Calculated properties

non-crystalline In–Ga–Zn oxide with [In]:[Ga]:[Zn] = 1:3:2, O atom (bonded to 1 In and 2 Ga; 2.75 Å from the defect) at an O vacancy (charge 0; the missing O was bonded to 2 Ga and 2 Zn; nearest metals Zn at 1.5 Å, Ga at 1.5 Å, Zn at 2.3 Å, Ga at 2.3 Å and Ga at 3.5 Å) by HSE06 on r²SCAN geometries (remark: such values missed their lab check; a learned potential made the glass) => ¹⁷O C_Q 5.14 MHz
2H-MoTe2 (P6_3/mmc), Br on the Te site, atoms exchanged with reservoirs of the pure elements by r²SCAN+rVV10 with HSE06 band edges (remark: not checked against measurements) => defect formation energy E^f for a mid-gap Fermi level 0.26 eV, preferred defect charge q with the electron chemical potential at mid-gap 1 e
H/Si(111) (initially one H atop each surface Si) with 2.6 × 10¹⁴ cm⁻² of added HF, recoil ejection of F from the surface, single trajectory, topmost F bonded to 1 surface Si atom and given 4.881 eV of kinetic energy along the outward normal, 1.15 nm² supercell, T = 0 K by r²SCAN molecular dynamics => ΔE_pot(t = 7.88 fs) 0.82 eV, ΔE_pot(t = 16.75 fs) 1.78 eV, ΔE_pot(t = 33.25 fs) 1.93 eV, ΔE_pot(t = 55.75 fs) 3.13 eV, ΔE_pot(t = 142.75 fs) 4.06 eV
single Mg-for-Si substitution 3.4 Å under the mixed Si–Ti termination of TiSi(210), axes b < c < a by rev-vdW-DF2 (remark: this method missed its lab check on pure metals) => E_f(Mg_Si) with respect to solid Mg and Si 2.82 eV, E_segr from a like site at 5.0 Å depth to this site (negative if exothermic) 0.17 eV
bare Al(111), band of the antisymmetric Mo-F stretch of F bonded to Al and Mo (mixed with the motion of the slab's own bonds; 2 modes per cell) at the reacting site after the step MoF6 → MoF5* + F*, 1.1 nm² cell by r²SCAN+rVV10 (remark: such values missed their lab check in r2SCAN+rVV10; the product may have lower forms; less sure, as it couples to atoms that were held) => lower end of the band's harmonic frequency range 338 1/cm, position of the band's highest-lying mode in the harmonic approximation 352 1/cm
non-crystalline In–Ga–Zn oxide with [In]:[Ga]:[Zn] = 1:4:1, O atom (neighbours Ga at 1.81 Å (which has 4 O), Ga at 1.89 Å (6 O), Zn at 2.05 Å (5 O)), sample 8, generated by quenching, no defect introduced, smeared by 1 eV, energy axis anchored to the peak position measured for ZnO by r²SCAN with a full core hole (remark: such values missed their lab check; a learned potential made the glass) => oxygen K-edge photoabsorption onset (defined by σ reaching 0.25 Mb) 532.54 eV, centre of gravity of the oxygen K-edge X-ray absorption spectrum over 528–548 eV 539.06 eV, E_peak (O K-edge XAS, peak 1 of 3) 534.9 eV, energy of the 2nd of 3 peaks in the O K-edge XANES 540.9 eV, O K-edge absorption peak energy (3rd of 3 peaks) 544.1 eV
adsorbate-free Y2O3(111) in the bixbyite structure, surface O atom (bonded to H and 3 Y; 0.2 Å above the adsorbate-free surface's top heavy atom) beside reacted MeOH (split into CH3O (on Y) and H (on O)), coverage 0.52 × 10¹⁴ cm⁻² by PBEsol ΔSCF on r²SCAN+rVV10 geometries (remark: its lab check passed, but had no case like this; other products may be lower) => E_B(O 1s) (adsorbate-free surface E_vac = 0, calibrated to one experimental line) 536.53 eV, ΔE_B(O 1s) relative to the substrate line 2.49 eV
vitreous TiSi2O6, one Kr atom by transition-state theory on PBE0-D3(BJ) on r²SCAN+rVV10 geometries (remark: not checked against measurements; a learned potential made the glass; uncertain by an order of magnitude or more; a real film may be far more permeable) => common logarithm of the infinite-dilution permeability in mol m⁻¹ s⁻¹ Pa⁻¹ at T = 25 °C (median of 5 supercells) -49.1, common logarithm of the infinite-dilution permeability in mol m⁻¹ s⁻¹ Pa⁻¹ at T = 200 °C (median of 5 supercells) -36.2, common logarithm of the infinite-dilution permeability in mol m⁻¹ s⁻¹ Pa⁻¹ at T = 400 °C (median of 5 supercells) -29.7, common logarithm of the infinite-dilution permeability in mol m⁻¹ s⁻¹ Pa⁻¹ at T = 900 °C (median of 5 supercells) -23.1
cyclo[CCCHCHCHCH]* on Pt(111) by optB88-vdW//rev-vdW-DF2 (remark: the same calculation in rev-vdW-DF2 missed its lab check) => ΔE_form (ref. CH4(g) and H2(g)) 6.16 eV
hexagonal GaN, pair made of a Ga vacancy and Mn on the Ga site, charge -3, spin 2, about Cs symmetry, nucleus: Mn with 4 N at 1.83 to 2.07 Å, part of the defect and with the most spin by DD-PBE0 on HSE06 geometries (remark: not checked against measurements; may be spin-contaminated) => e²Qq/h (⁵⁵Mn) -30.9 MHz
monoclinic ZrO2(-111) hydroxylated to 4.5 bridged OH groups/nm², C atom (bonded to H, 2 C and Ru; one of 5 alike) of intact adsorbed RuCpEt(CO)2, coverage 0.75 × 10¹⁴ cm⁻² by r²SCAN ΔSCF on r²SCAN+rVV10 geometries (remark: its lab check passed, but had no case like this) => E_B(C 1s) (adsorbate-free surface E_vac = 0, calibrated to one experimental line) 290.37 eV
dissociation of Si(CH3)3(OC(CH3)(CHC(CH3)(O)))* into Si(CH3)2(OC(CH3)(CHC(CH3)(O)))* and CH3* on Ni(111) by harmonic transition-state theory on rev-vdW-DF2 (remark: this method missed its lab check on barriers) => log₁₀ of the forward rate constant k_f (s⁻¹) at 200 °C 0.9, log₁₀ of the forward rate constant k_f (s⁻¹) at 300 °C 2.8, log₁₀ of the forward rate constant k_f (s⁻¹) at 400 °C 4.2, log10 of the backward rate constant in site⁻¹ s⁻¹ at 300 °C and unit coverages -0.5, log10 of the probability of reaction per surface impingement from the gas at 300 °C -1.2
I loss from adsorbed AlI3 to give AlI2* and I* on the Al/Rh termination of RhAl(110) after preadsorption of 5.9 Cl atoms nm⁻², slab area 1.01 × 10⁻¹⁴ cm² per cell by rev-vdW-DF2 (remark: this method missed its lab check on clean surfaces' barriers; an adsorbate has partly split; a ligand has nearly left the adsorbed molecule; the saddle has no imaginary mode on a rigid slab) => barrier height from the adsorbed reactant to the transition state 0.36 eV
hexagonal La2O3 (P-3m1), pair made of N on the O site and Hf on the La site, charge +1, spin 1/2, on the O site with 6 La at a mean 2.73 Å, about C1 symmetry, nucleus: La with 6 O at 2.35 to 2.75 Å and 1 N at 2.82 Å, 2.82 Å from the atom with the most spin by PBEsol on HSE06 geometries (remark: this charge is never the stable one; the isotropic part lacks core polarization) => ¹³⁹La isotropic hyperfine coupling constant 1.38 MHz, axial component T of the ¹³⁹La A-tensor (A∥ = a_iso + 2T) 13.4 MHz
the aqueous oxidation of the Si-Ge bond of SiH(OH)2-GeH3 (a cluster model of SiGe) by H2O2 with F⁻, 3 further explicit waters, etchant at 1 mol/L, its parts already together, multistep oxidation by ωB97M-V/C-PCM//B3LYP-D4 (remark: this method missed its lab check; the change with temperature is unreliable; ωB97M-V's barriers for Ge and SiGe are far above those from measured etch rates) => log10 k (Eyring, per bond, k in s⁻¹, 80 °C, 1 M preassociated etchant) 4.8
interstitial H near the interface of HfO2 on GaAs(110), 0.2 Å into the GaAs from interface 2, the lower (110) face of GaAs against HfO2, bonded to 1 O at charge +1, bonded to 2 Hf at charge -1 by HSE06 (remark: one site in one model; one charge is only metastable; its depth differs with its charge; this method missed its lab check; includes rebonding) => trap energy E_T − E_v in GaAs band-edge reference, vertical transition 0 → -1 1.30 eV, ionic relaxation energy in charge state -1 after a vertical transition from charge state 0 1.50 eV, ΔQ between the relaxed geometries of charge states 0 and -1 10.0 amu^½ Å
short-circuited W(110)/Hf0.5Zr0.5O2(001)/W(110) capacitor with a polar Pca2_1 film, 8 cation planes, ordered alloy film, bcc W strained in-plane to the film, monodomain with abrupt interfaces, P from cubic fluorite, top electrode's first atomic layer swapped entirely for Ru, down-polarized (away from the top interface) by PBEsol on r²SCAN+rVV10 geometries (remark: the same calculation in HSE06 missed its lab check) => electron injection barrier at the electrode from which the polarization points away 1.68 eV, n-type Schottky barrier with polarisation pointing towards the interface 1.75 eV, hole barrier height for polarization directed away from the interface 2.35 eV, p-type SBH (polarization into the interface) 2.28 eV
MgZn7Se8 (F-43m), Ag on the Mg site, ordered alloy by DD-RSH-CAM (remark: less sure for a partly filled d or f shell; a lower state may be missing; this method missed its lab check) => charge-state transition level (1+/0) referenced to the VBM 0.28 eV, charge-state transition level (1+/0) under the CBM 2.92 eV, charge-state transition level (0/1-) referenced to the VBM 0.85 eV, charge-state transition level (0/1-) under the CBM 2.35 eV
a-InGaO (In:Ga = 1:2), Ga atom (bonded to 4 O; 2.56 Å from the defect) at an O vacancy (charge +2; the missing O was bonded to 3 Ga; nearest metals Ga at 2.2 Å, Ga at 2.6 Å, Ga at 2.6 Å, Ga at 3.1 Å and Ga at 3.2 Å) by HSE06 on r²SCAN geometries (remark: such values missed their lab check; a learned potential made the glass; includes a lasting rearrangement of the glass) => ⁷¹Ga quadrupolar coupling constant C_Q 24.4 MHz
a-GaZnO (Ga:Zn = 1:1), O atom (bonded to 1 Ga and 2 Zn; 3.28 Å from the defect) at an O vacancy holding two H (charge +2; as one H on metal and a hydroxyl; the missing O was bonded to 2 Ga and 1 Zn; nearest metals Zn at 1.7 Å, Ga at 1.8 Å, Ga at 3.0 Å, Ga at 3.1 Å and Ga at 3.6 Å) by r2SCAN (remark: not checked against measurements; a learned potential made the glass; includes a lasting rearrangement of the glass; without the cell's charged background, about 0.2 eV higher per unit of positive charge; with the core hole its sign may differ) => initial-state O 1s core-level binding energy shift relative to the O average in the defect-free film -0.81 eV, initial-state O 1s core-level binding energy shift relative to the same atom in the defect-free structure -0.07 eV
gas-phase ligand exchange ScCp2Cl + AlCl3 → ScCpCl2 + AlCpCl2 by ωB97M-V//ωB97X-D3(BJ) (remark: not checked against measurements) => 298 K reaction enthalpy 52.9 kJ/mol, reaction free energy ΔG at 100 °C and 1 bar 40.0 kJ/mol, reaction free energy ΔG at 200 °C and 1 bar 36.9 kJ/mol, reaction free energy ΔG at 300 °C and 1 bar 33.9 kJ/mol, reaction free energy ΔG at 400 °C and 1 bar 30.9 kJ/mol
HfZrO4 (Pc), La on Hf's site next to Ta on Hf's site, an ordered alloy, in its lowest form at each charge by HSE06 (remark: the supercell may bias an open shell's anisotropy; not checked against measurements) => algebraically smallest eigenvalue of P_ij, the elastic dipole tensor, in the -1 charge state with E_F at the valence-band edge (positive if the crystal expands) 12.4 eV, intermediate principal component of the defect elastic dipole in charge state -1, Fermi energy at the valence-band maximum, positive for a defect that expands the host 18.0 eV, elastic dipole tensor, max. principal value (q = -1, E_F at VBM, > 0 for expansion) 23.0 eV
one Ga atom on free-standing graphene with a six-atom hole (one ring) whose 6 rim atoms each carry one F, where it lands, in a periodic sheet of 72 atoms by r²SCAN+rVV10 => WF, atom side 3.81 eV
H-terminated Ge(110) (one H per surface Ge atom), etch step (*Ge)(*GeH)2GeCl + HF(g) → (*Ge)(*GeH)GeClF + *GeH2 (HF breaking the Ge-Ge chain bond), simulation box with 1.36 nm² in-plane area by transition-state theory on HSE06-D3(BJ)//r²SCAN+rVV10 with a ωB97M-V cluster correction (remark: r2SCAN+rVV10 missed its lab check on barriers) => log10 reaction rate (s⁻¹ per free site, from gas, 1 Torr, 25 °C) -35.5, log10 reaction rate (s⁻¹ per free site, from gas, 1 Torr, 250 °C) -18.9, log10 reaction rate (s⁻¹ per free site, from gas, 1 Torr, 600 °C) -10.0, log10 of the rate constant in s⁻¹ for passage from the adsorbed state through the TS at 25 °C -30.1, log10 of the rate constant in s⁻¹ for passage from the adsorbed state through the TS at 250 °C -11.9